Calculated properties

Crystal  Case  Functional  Remark  E_vac − E_VBM [eV]
Ga2TeSe  sheet  HSEsol  doubtful  5.6